crystal; space group; system; experimental value; functional; remark; result
Ga₆Te₃Se₂S; -; 2D sheet; -; r²SCAN; doubtful; ionization potential (IP) 5.73 eV
ordered Cs₀.₅Rb₀.₅Cl; P3̄m1; (101̄0) surface plane, film 4.0 angstroms in thickness; -; GGA-PBEsol; -; CBM depth below vacuum 1.47 eV
intermetallic PbBi; Fm3̄m; (001) surface plane, film 16.0 angstroms in thickness; -; LDA; -; near-Fermi-level density of states (DOS, window half-width ≈ 0.2 eV) 0.738 states/eV per atom
AgBiPCl; -; 2D sheet, biaxial strain ε∥ = +1%; -; WC; doubtful; CBM depth below vacuum 3.96 eV
intermetallic NbW₃; P4/mmm; neutral V(Nb) center, supercell of 32 atoms, under niobium-rich conditions; -; r²SCAN; -; energy of formation 4.98 eV
In₃GaAl₂N₆ (indium gallium aluminum nitride); P3m1; neutral V(N) center (site 2 of 6), supercell size: 36 atoms; -; LDA; doubtful; "net magnetic moment of the simulation cell (spin only) 0.123 μ_B; maximum site-projected spin moment 0.030 μ_B"
intermetallic CaCdNi₅Zn₅; P3m1; -; -; GGA-PBEsol; -; volume 14.3 A^3/atom
ordered Ta₀.₅Nb₀.₅C; Pmma; Pb(Nb) center, sublattice concentration 1/8; -; RPBE; -; near-Fermi-level density of states (DOS, window half-width ≈ 0.4 eV) 0.404 states/eV per atom
CoAg; P-6m2; (11-20) surface, 5.3 Å film; -; GGA-PBEsol; -; net spin moment 0.88 μB per atom
GeSiN₂O; Cm; (010) surface plane, film 4.5 angstroms in thickness; -; GGA-PBE; -; surface formation energy 1.94 J/m2
bcc gold; -; (110) surface plane, film 4.7 angstroms in thickness; Au (Fm-3m): mean surface energy 1.4 J/m² (solid-vapor); GGA-PBE; -; surface formation energy 0.77 J/m2
2H-tin disulfide; -; 2D sheet, 1L; -; PBE+D3; -; cleaving energy 0.33 J/m2
ordered Cd₀.₅Zn₀.₅S₀.₅Se₀.₅; Pmc2₁; (010) surface plane, film 14.1 angstroms in thickness; -; HSE06@PBE; -; CBM depth below vacuum 4.01 eV
ordered Sn₀.₅Ge₀.₅Se₀.₅Te₀.₅; R3m; (112̄0) surface plane, film 4.2 angstroms in thickness; -; HSE06@PBE; -; calculated VBM–CBM gap 1.24 eV
Si₁₃C₃; Pm; neutral Cuᵢ center, supercell size: 32 atoms; -; GGA-PBE; -; near-Fermi-level density of states (DOS, window half-width ≈ 0.4 eV) 0.140 states/eV per atom
Ge₂CSi₇; P1; -; -; GFN1-xTB (tight binding); -; calculated E_gap (HOMO-LUMO) 0.023 eV
zircon-type hafnium silicate; -; (110) surface plane, film 7.0 angstroms in thickness; -; HSE06@PBE; -; calculated min. direct gap 6.109 eV
aluminum phosphide (AlP); R3̄m; (0001) surface plane, film 19.7 angstroms in thickness; -; GGA-PBE; -; "mean distance to the closest neighbouring atom 2.342 Å; z_max − z_min of the slab's atomic positions 17.24 Å; shortest nearest-neighbor distance 2.249 Å"
ordered InGa₀.₅Al₀.₅O₃; R3; Zr(Al) center, sublattice concentration 1/4; -; GGA-PBE; -; "lattice parameter a 5.294 Å; c-axis lattice parameter 14.41 Å; ⟨d⟩ from the doped site to its 6 NNs 2.104 Å; relative change in volume per atom 3.927 %"
Ga2AlSb3; Imm2; (100) surface, 4.3 Å film; -; GGA-PBEsol; -; ionization potential (IP) 4.93 eV
ordered GeS₀.₂Te₀.₈; Cm; (010) surface plane, film 8.1 angstroms in thickness; -; HSE06@PBE; -; CBM depth below vacuum 3.78 eV
MoWO4Cl4; Pm; -; -; GGA-PBEsol; doubtful; effective mass of electrons 0.95 m0
ordered NbAs₁.₅P₀.₅; Cm; -; -; PET-OMAD-S (machine-learned potential); -; K0 129 GPa
BaNCSCl; P2₁/m; (010) surface plane, film 9.1 angstroms in thickness; -; GGA-PBE; doubtful: it includes the strain energy of another functional's geometry; surface formation energy 0.23 J/m2
ZnGeFe₄O₈; F4̄3m; -; -; CHGNet 0.3.0 (machine-learned potential); -; "highest Γ-point phonon frequency of the simulation cell 925.7 cm⁻¹; enthalpy of mixing ΔH_mix from the Fd3̄m end members GeFe₂O₄ and ZnFe₂O₄ 30.31 meV atom⁻¹"
chromium(III) sulfide (Cr₂S₃); R3̄; neutral V(Cr) center (site 2 of 3), supercell of 30 atoms, under chromium-rich conditions; -; SCAN; doubtful: it includes the strain energy of another functional's geometry; energy of formation 4.16 eV
intermetallic MnFe₂CoNi₂; P2/m; -; -; GGA-PBE; -; "lattice parameter a 4.173 Å; b 2.763 Å; c-axis lattice parameter 6.255 Å; density ρ 8.082 g cm⁻³; mean distance to the closest neighbouring atom 2.463 Å; β (conventional cell) 102.3 deg"
thorium silicate (ThSiO₄); I4₁/amd; (110) surface plane, film 10.1 angstroms in thickness; -; r2SCAN+SOC; -; ionization potential (IP) 7.25 eV
Si₂CGe; R3m; neutral Ge(Si) center (4-fold site), +0.5% biaxial strain in the (0001) plane of the ordered structure, 28-atom supercell; -; GGA-PBE; -; largest atomic shift in the host crystal 0.071 Å
4H-silver; -; neutral V(Ag) center (site 1 of 2), relative to the pure elements, supercell of 36 atoms; -; WC; doubtful: it includes the strain energy of another functional's geometry; energy of formation 1.14 eV
chromium(II) fluoride (CrF₂); P2₁/c; (010) surface plane, film 4.6 angstroms in thickness; -; PBE+U; -; ionization potential (IP) 6.58 eV
Ga₂AlAs₃ (gallium aluminum arsenide); P3m1; (112̄0) surface plane, film 8.1 angstroms in thickness; -; GGA-PBE; -; ionization potential (IP) 5.11 eV